free pair of neutral argon and arsenic atoms, classical trajectories on the repulsive branch of the lowest potential curve found, at the stated c.m. energy by scalar-relativistic PBE0 (remark: not checked against measurements) -> momentum-transfer cross section (at 100 eV) 3.86 Å², momentum-transfer cross section (at 300 eV) 2.22 Å², momentum-transfer cross section (at 1000 eV) 1.08 Å², momentum-transfer cross section (at 3000 eV) 0.526 Å²
free pair of neutral ruthenium and tungsten atoms, classical trajectories on the repulsive branch of the lowest potential curve found, at the stated c.m. energy by scalar-relativistic MP2 (remark: not checked against measurements; less sure, as one determinant describes the pair poorly; far from CCSD(T), as second order isn't enough) -> momentum-transfer cross section (at 100 eV) 4.62 Å²
free pair of neutral scandium and krypton atoms, classical trajectories on the repulsive branch of the lowest potential curve found, at the stated c.m. energy by scalar-relativistic r2SCAN (remark: not checked against measurements) -> momentum-transfer cross section (at 100 eV) 4.33 Å², momentum-transfer cross section (at 300 eV) 2.52 Å², momentum-transfer cross section (at 1000 eV) 1.23 Å², momentum-transfer cross section (at 3000 eV) 0.597 Å²
free pair of neutral phosphorus and chromium atoms, classical trajectories on the repulsive branch of the lowest potential curve found, at the stated c.m. energy by scalar-relativistic LDA (remark: not checked against measurements) -> momentum-transfer cross section (at 100 eV) 2.99 Å², momentum-transfer cross section (at 300 eV) 1.81 Å², momentum-transfer cross section (at 1000 eV) 0.859 Å², momentum-transfer cross section (at 3000 eV) 0.387 Å²
free pair of neutral hydrogen and fluorine atoms, classical trajectories on the repulsive branch of the lowest potential curve found, at the stated c.m. energy by scalar-relativistic PBE0 (remark: not checked against measurements) -> momentum-transfer cross section (at 100 eV) 0.363 Å², momentum-transfer cross section (at 300 eV) 0.156 Å², momentum-transfer cross section (at 1000 eV) 0.0423 Å²
free pair of neutral copper and gallium atoms, classical trajectories on the repulsive branch of the lowest potential curve found, at the stated c.m. energy by scalar-relativistic MP2 (remark: not checked against measurements; less sure, as one determinant describes the pair poorly) -> momentum-transfer cross section (at 100 eV) 3.57 Å², momentum-transfer cross section (at 300 eV) 2.28 Å²
free pair of neutral sodium and rhodium atoms, classical trajectories on the repulsive branch of the lowest potential curve found, at the stated c.m. energy by scalar-relativistic MP2 (remark: not checked against measurements; less sure, as one determinant describes the pair poorly) -> momentum-transfer cross section (at 1000 eV) 0.983 Å², momentum-transfer cross section (at 3000 eV) 0.466 Å²
free pair of neutral beryllium and rhenium atoms, classical trajectories on the repulsive branch of the lowest potential curve found, at the stated c.m. energy by scalar-relativistic PBE0 (remark: not checked against measurements) -> momentum-transfer cross section (at 100 eV) 2.36 Å², momentum-transfer cross section (at 300 eV) 1.33 Å², momentum-transfer cross section (at 1000 eV) 0.626 Å², momentum-transfer cross section (at 3000 eV) 0.277 Å²
an isolated pair of neutral Fe and In atoms, lowest electronic state found, classical scattering by the repulsive part of the potential, by centre-of-mass energy by scalar-relativistic CCSD(T) (remark: not checked against measurements; less sure, as one determinant describes the pair poorly) -> momentum-transfer cross section (at 100 eV) 4.44 Å², momentum-transfer cross section (at 300 eV) 2.71 Å²
an isolated pair of neutral Ru and Pd atoms, lowest electronic state found, classical scattering by the repulsive part of the potential, by centre-of-mass energy by scalar-relativistic r2SCAN (remark: not checked against measurements) -> momentum-transfer cross section (at 100 eV) 4.64 Å², momentum-transfer cross section (at 300 eV) 3.06 Å², momentum-transfer cross section (at 1000 eV) 1.81 Å², momentum-transfer cross section (at 3000 eV) 0.993 Å²
free pair of neutral oxygen and osmium atoms, classical trajectories on the repulsive branch of the lowest potential curve found, at the stated c.m. energy by scalar-relativistic PBE0 (remark: not checked against measurements) -> momentum-transfer cross section (at 100 eV) 2.70 Å², momentum-transfer cross section (at 300 eV) 1.73 Å², momentum-transfer cross section (at 1000 eV) 0.932 Å², momentum-transfer cross section (at 3000 eV) 0.455 Å²
an isolated pair of neutral P and Os atoms, lowest electronic state found, classical scattering by the repulsive part of the potential, by centre-of-mass energy by scalar-relativistic r2SCAN (remark: not checked against measurements) -> momentum-transfer cross section (at 100 eV) 3.92 Å², momentum-transfer cross section (at 300 eV) 2.48 Å², momentum-transfer cross section (at 1000 eV) 1.32 Å², momentum-transfer cross section (at 3000 eV) 0.674 Å²
free pair of neutral antimony and barium atoms, classical trajectories on the repulsive branch of the lowest potential curve found, at the stated c.m. energy by scalar-relativistic r2SCAN (remark: not checked against measurements) -> momentum-transfer cross section (at 100 eV) 6.33 Å², momentum-transfer cross section (at 300 eV) 3.90 Å², momentum-transfer cross section (at 1000 eV) 2.15 Å², momentum-transfer cross section (at 3000 eV) 1.14 Å²
free pair of neutral scandium and iodine atoms, classical trajectories on the repulsive branch of the lowest potential curve found, at the stated c.m. energy by scalar-relativistic MP2 (remark: not checked against measurements; less sure, as one determinant describes the pair poorly) -> momentum-transfer cross section (at 3000 eV) 0.744 Å²
an isolated pair of neutral Ba and Pb atoms, lowest electronic state found, classical scattering by the repulsive part of the potential, by centre-of-mass energy by scalar-relativistic CCSD(T) (remark: not checked against measurements) -> momentum-transfer cross section (at 100 eV) 6.56 Å², momentum-transfer cross section (at 300 eV) 4.16 Å²
an isolated pair of neutral Zn and In atoms, lowest electronic state found, classical scattering by the repulsive part of the potential, by centre-of-mass energy by scalar-relativistic MP2 (remark: not checked against measurements) -> momentum-transfer cross section (at 100 eV) 4.42 Å², momentum-transfer cross section (at 300 eV) 2.85 Å²
free pair of neutral cesium and mercury atoms, classical trajectories on the repulsive branch of the lowest potential curve found, at the stated c.m. energy by scalar-relativistic LDA (remark: not checked against measurements) -> momentum-transfer cross section (at 100 eV) 6.07 Å², momentum-transfer cross section (at 300 eV) 3.96 Å², momentum-transfer cross section (at 1000 eV) 2.32 Å², momentum-transfer cross section (at 3000 eV) 1.30 Å²
free pair of neutral calcium and lutetium atoms, classical trajectories on the repulsive branch of the lowest potential curve found, at the stated c.m. energy by scalar-relativistic PBE0 (remark: not checked against measurements) -> momentum-transfer cross section (at 100 eV) 4.27 Å², momentum-transfer cross section (at 300 eV) 2.60 Å², momentum-transfer cross section (at 1000 eV) 1.41 Å², momentum-transfer cross section (at 3000 eV) 0.739 Å²
free pair of neutral nickel and osmium atoms, classical trajectories on the repulsive branch of the lowest potential curve found, at the stated c.m. energy by scalar-relativistic PBE0 (remark: not checked against measurements) -> momentum-transfer cross section (at 100 eV) 4.06 Å², momentum-transfer cross section (at 300 eV) 2.68 Å², momentum-transfer cross section (at 1000 eV) 1.58 Å², momentum-transfer cross section (at 3000 eV) 0.894 Å²
free pair of neutral hydrogen and yttrium atoms, classical trajectories on the repulsive branch of the lowest potential curve found, at the stated c.m. energy by scalar-relativistic MP2 (remark: not checked against measurements) -> momentum-transfer cross section (at 100 eV) 1.11 Å², momentum-transfer cross section (at 300 eV) 0.492 Å², momentum-transfer cross section (at 1000 eV) 0.161 Å², momentum-transfer cross section (at 3000 eV) 0.0506 Å²
free pair of neutral oxygen and lutetium atoms, classical trajectories on the repulsive branch of the lowest potential curve found, at the stated c.m. energy by scalar-relativistic LDA (remark: not checked against measurements) -> momentum-transfer cross section (at 100 eV) 2.64 Å², momentum-transfer cross section (at 300 eV) 1.68 Å², momentum-transfer cross section (at 1000 eV) 0.890 Å², momentum-transfer cross section (at 3000 eV) 0.434 Å²
an isolated pair of neutral Ne and Ga atoms, lowest electronic state found, classical scattering by the repulsive part of the potential, by centre-of-mass energy by scalar-relativistic LDA (remark: not checked against measurements) -> momentum-transfer cross section (at 100 eV) 2.67 Å², momentum-transfer cross section (at 300 eV) 1.58 Å², momentum-transfer cross section (at 1000 eV) 0.741 Å², momentum-transfer cross section (at 3000 eV) 0.338 Å²
an isolated pair of neutral S and Zn atoms, lowest electronic state found, classical scattering by the repulsive part of the potential, by centre-of-mass energy by scalar-relativistic Hartree-Fock (remark: not checked against measurements) -> momentum-transfer cross section (at 100 eV) 3.09 Å², momentum-transfer cross section (at 300 eV) 1.82 Å², momentum-transfer cross section (at 1000 eV) 0.960 Å², momentum-transfer cross section (at 3000 eV) 0.453 Å²
an isolated pair of neutral S and Pb atoms, lowest electronic state found, classical scattering by the repulsive part of the potential, by centre-of-mass energy by scalar-relativistic MP2 (remark: not checked against measurements) -> momentum-transfer cross section (at 100 eV) 4.47 Å², momentum-transfer cross section (at 300 eV) 2.76 Å², momentum-transfer cross section (at 1000 eV) 1.49 Å², momentum-transfer cross section (at 3000 eV) 0.754 Å²
free pair of neutral zinc and technetium atoms, classical trajectories on the repulsive branch of the lowest potential curve found, at the stated c.m. energy by scalar-relativistic LDA (remark: not checked against measurements) -> momentum-transfer cross section (at 100 eV) 4.07 Å², momentum-transfer cross section (at 300 eV) 2.54 Å², momentum-transfer cross section (at 1000 eV) 1.41 Å², momentum-transfer cross section (at 3000 eV) 0.769 Å²
free pair of neutral lithium and platinum atoms, classical trajectories on the repulsive branch of the lowest potential curve found, at the stated c.m. energy by scalar-relativistic Hartree-Fock (remark: not checked against measurements) -> momentum-transfer cross section (at 100 eV) 2.11 Å², momentum-transfer cross section (at 300 eV) 1.16 Å², momentum-transfer cross section (at 1000 eV) 0.534 Å², momentum-transfer cross section (at 3000 eV) 0.227 Å²
free pair of neutral nitrogen and bromine atoms, classical trajectories on the repulsive branch of the lowest potential curve found, at the stated c.m. energy by scalar-relativistic Hartree-Fock (remark: not checked against measurements) -> momentum-transfer cross section (at 100 eV) 2.56 Å², momentum-transfer cross section (at 300 eV) 1.48 Å², momentum-transfer cross section (at 1000 eV) 0.671 Å², momentum-transfer cross section (at 3000 eV) 0.293 Å²
single gas-phase pair of neutral La atoms, classical trajectories on the repulsive branch of the lowest potential curve found, at the stated c.m. energy by scalar-relativistic r2SCAN (remark: not checked against measurements) -> momentum-transfer cross section (at 100 eV) 6.39 Å², momentum-transfer cross section (at 300 eV) 3.98 Å², momentum-transfer cross section (at 1000 eV) 2.15 Å², momentum-transfer cross section (at 3000 eV) 1.15 Å²
an isolated pair of neutral Nb and Tl atoms, lowest electronic state found, classical scattering by the repulsive part of the potential, by centre-of-mass energy by scalar-relativistic LDA (remark: not checked against measurements) -> momentum-transfer cross section (at 100 eV) 5.55 Å², momentum-transfer cross section (at 300 eV) 3.56 Å², momentum-transfer cross section (at 1000 eV) 2.05 Å², momentum-transfer cross section (at 3000 eV) 1.14 Å²
free pair of neutral helium and lead atoms, classical trajectories on the repulsive branch of the lowest potential curve found, at the stated c.m. energy by scalar-relativistic r2SCAN (remark: not checked against measurements) -> momentum-transfer cross section (at 100 eV) 1.98 Å², momentum-transfer cross section (at 300 eV) 1.01 Å², momentum-transfer cross section (at 1000 eV) 0.429 Å², momentum-transfer cross section (at 3000 eV) 0.170 Å²
free pair of neutral hafnium and rhenium atoms, classical trajectories on the repulsive branch of the lowest potential curve found, at the stated c.m. energy by scalar-relativistic PBE0 (remark: not checked against measurements) -> momentum-transfer cross section (at 100 eV) 4.92 Å², momentum-transfer cross section (at 300 eV) 3.41 Å², momentum-transfer cross section (at 1000 eV) 2.10 Å², momentum-transfer cross section (at 3000 eV) 1.25 Å²
free pair of neutral antimony and lutetium atoms, classical trajectories on the repulsive branch of the lowest potential curve found, at the stated c.m. energy by scalar-relativistic MP2 (remark: not checked against measurements) -> momentum-transfer cross section (at 100 eV) 5.56 Å²